First-principles data

| Compound | Space group | System | Theory | Result |
|---|---|---|---|---|
| (112̄0)-oriented CsGeSbBr₆ surface | P312 | d_slab = 10.8 Å | HSEsol | ionization potential (IP) 6.76 eV |
| SrPdAg₄ | F4̄3m | Pd_Ag⁰ center, supercell of 24 atoms | r2SCAN | density of states within about 0.4 eV of the Fermi energy 0.275 states/eV per atom |